Crystal	Symmetry	Functional	Result
Ho₆BiO₁₂	R3̄	r2SCAN	nearest neighbours (Bi–O) 2.10 Å; nearest neighbours (Ho–O) 2.21 Å
Pd7Au	Fm-3m	r2SCAN	unscreened plasma energy of free electrons 6.24 eV; plasmonic quality −ε1/ε2 at 633 nm 0.84; sunlight absorbed by an opaque piece 26 %; daylight through a 10 nm film 24 %; mean interband ε2 from 800 to 2500 nm 39
CaAg(SO₄)₂	P1̄	r2SCAN	elastic constant (C11) 155 GPa; elastic constant (C12) 16.7 GPa; elastic constant (C13) 44.0 GPa; elastic constant (C22) 55.6 GPa; elastic constant (C23) 27.6 GPa; elastic constant (C33) 39.8 GPa
NaSc(HPO₄)₂	Cc	r2SCAN	mean Bader charge (Na) 0.91 e; mean Bader charge (Sc) 2.22 e; mean Bader charge (H) 0.65 e; mean Bader charge (P) 3.89 e; mean Bader charge (O) -1.53 e
AgZn2F6	C2/m	r2SCAN shifted to the HSE06 gap	refractive index at 589 nm (along b) 1.86; refractive index at 589 nm (at 36° from c) 1.96; refractive index at 589 nm (at 40° from a) 2.02
K4MgPu3O12	Im-3m	r2SCAN+U	mean Bader basin volume (K) 17.6 Å³; mean Bader basin volume (Mg) 5.5 Å³; mean Bader basin volume (Pu) 13.5 Å³; mean Bader basin volume (O) 14.8 Å³
RbCeSi2O6	C2/c	r2SCAN+U	energy above hull 41 meV/atom; density 4.34 g/cm³
Y2PdZn7	P-4m2	r2SCAN	states at the Fermi level 0.51 per eV per atom
V₃W₂Mo	Cmmm	r2SCAN	interband ε2 (0.5 eV) 59; interband ε2 (0.75 eV) 31; interband ε2 (1 eV) 30; interband ε2 (1.25 eV) 30; interband ε2 (1.5 eV) 31; interband ε2 (2 eV) 25
CaLaMgZn	P4mm	r2SCAN	plasma frequency 3.24 eV; rms Fermi velocity 3.56 ×10⁵ m/s; resistivity times mean free path 18.5 ×10⁻¹⁶ Ω m²; lowest plasma frequency 2.90 eV; highest plasma frequency 3.40 eV; resistivity times mean free path along best axis 16.5 ×10⁻¹⁶ Ω m²
BaSr₂Al₉	R3̄m	r2SCAN	colour CIELAB (L*) 84; colour CIELAB (a*) 1; colour CIELAB (b*) -1; colour CIELAB (C*) 1
TiOSCl6	P-1	r2SCAN+U+rVV10	quadrupole coupling size (O) 7.57 MHz; highest NQR line (O) 2.26 MHz; field gradient Vzz (S) -18.4 ×10²¹ V/m²; field gradient's asymmetry (S) 0.06; quadrupole coupling size (S) 30.9 MHz; highest NQR line (S) 15.4 MHz